First-principles data

[r2SCAN meta-GGA] Mg13Se7S6 (R-3m, #166): shear elastic modulus = 51 GPa, elastic modulus (E) = 123 GPa
[DFT (PBEsol)] Ti3AuN (Pm-3m): shear elastic modulus = 76 GPa, elastic modulus (E) = 202 GPa